Simulation summary

## In3B3Sb5As (No. 156)
GGA-PBE results
density of states within about 0.4 eV of the Fermi level: 0.417 states/eV per atom

## Si2CGe (No. 156), +2.25% uniaxial deformation along [1-100]
GFN1-xTB (tight binding) results
density of states within about 0.4 eV of the Fermi level: 0.175 states/eV per atom